Calculated properties

isolated Mo atom on Cu(100) precovered with 1/4 monolayer of C; PBEsol (remark: not checked against measurements; the adatom is metastable, as it's lower once it enters or rearranges the surface; it may sink or react before it hops; the added element's arrangement is assumed); activation energy for adatom hopping along the easiest direction: 0.405 eV